formula	space group	case	theory	remark	surface energy σ [J/m²]
(100) tetragonal PtNi3 surface	No. 139	7.2 Å thick	HSE	doubtful: it includes the strain energy of another functional's geometry	1.52